| formula | space group | system | functional | remark | result |
|---|---|---|---|---|---|
| baddeleyite (zirconium dioxide) | - | Ge-N pair (Ge(Zr)–N(O)) | PBE0 | Ge_Zr–N_O(+5) has rearranged away from the named sites | pairing energy for Ge(Zr)⁰ + N(O)⁺⁵ -> (Ge(Zr)-N(O))⁺⁵ (energy released on pairing) 1.61 eV |
| zinc(II) oxide | - | Al-vacancy pair (Al(Zn)–V(O)) | PBE0 | - | pairing energy for Al(Zn)⁺¹ + V(O)⁺² -> (Al(Zn)-V(O))⁺³ (energy released on pairing) -1.06 eV; pairing energy for Al(Zn)⁺¹ + V(O)⁰ -> (Al(Zn)-V(O))⁺¹ (energy released on pairing) -1.06 eV |
| gallium antimonide | - | Be-Zn pair (Be(Ga)–Zn(Ga)) | HSE06 | - | pairing energy for Be(Ga)⁻¹ + Zn(Ga)⁻¹ -> (Be(Ga)-Zn(Ga))⁻² (energy released on pairing) -0.23 eV |
| monoclinic HfO2 | P21/c | Ca on Hf's site next to Sn on Hf's site | HSE06 | some electrons of Ca_Hf–Sn_Hf(-4) may be the host's own | pairing energy for Ca(Hf)⁻² + Sn(Hf)⁻² -> (Ca(Hf)-Sn(Hf))⁻⁴ (energy released on pairing) -0.65 eV |
| β-gallium(III) oxide | C2/m | Ge-Hf pair (Ge(Ga)–Hf(Ga)) | r²SCAN | - | pairing energy for Ge(Ga)⁺¹ + Hf(Ga)⁺¹ -> (Ge(Ga)-Hf(Ga))⁺² (energy released on pairing) -0.32 eV |
| wurtzite GaN | P63mc | Mn on Ga's site next to O on N's site | r²SCAN | - | pairing energy for Mn(Ga)⁺¹ + O(N)⁺¹ -> (Mn(Ga)-O(N))⁺² (energy released on pairing) -0.27 eV; pairing energy for Mn(Ga)⁰ + O(N)⁺¹ -> (Mn(Ga)-O(N))⁺¹ (energy released on pairing) 0.35 eV; pairing energy for Mn(Ga)⁻¹ + O(N)⁺¹ -> (Mn(Ga)-O(N))⁰ (energy released on pairing) 0.88 eV |
| ordered Hf₀.₅Zr₀.₅O₂ | Pc | La-La pair (La(Hf)–La(Hf)), modeled as an ordered alloy | HSE06 | the host may rearrange around La_Hf–La_Hf(0); La_Hf–La_Hf can rearrange into a lower defect | pairing energy for La(Hf)⁰ + La(Hf)⁰ -> (La(Hf)-La(Hf))⁰ (energy released on pairing) 0.53 eV |
| cadmium telluride | - | I-vacancy pair (I(Te)–V(Cd)) | r²SCAN | - | pairing energy for I(Te)⁺¹ + V(Cd)⁻² -> (I(Te)-V(Cd))⁻¹ (energy released on pairing) 0.92 eV |
| 4H-silicon carbide | P6₃mc | Sc-F pair (Sc(Si)–Fᵢ) | HSE06 | - | pairing energy for p-type limit, EF = Ev (energy released on pairing) 1.43 eV; pairing energy for EF = Ev + Eg/2 (energy released on pairing) 0.22 eV; pairing energy for n-type limit, EF = Ec (energy released on pairing) 0.16 eV; pairing energy for neutral pair from neutral constituents (energy released on pairing) 2.89 eV |
| beta-silicon nitride | - | O-H pair (O(N)–Hᵢ) | r²SCAN | the host may rearrange around O_N(-1) | pairing energy for O(N)⁻¹ + Hᵢ⁻¹ -> (O(N)-Hᵢ)⁻² (energy released on pairing) -0.10 eV |
| sinoite (disilicon dinitride oxide) | - | vacancy-H pair (V(Si)–Hᵢ) | r²SCAN | the host may rearrange around v_Si–H_i(-1); the host may rearrange around v_Si(-2); v_Si can rearrange into a lower defect | pairing energy for V(Si)⁻² + Hᵢ⁺¹ -> (V(Si)-Hᵢ)⁻¹ (energy released on pairing) 3.45 eV |
| diamond-cubic Ge | Fd-3m | As on Ge's site next to N on Ge's site | HSE06 | - | pairing energy for As(Ge)⁺¹ + N(Ge)⁻¹ -> (As(Ge)-N(Ge))⁰ (energy released on pairing) 1.17 eV |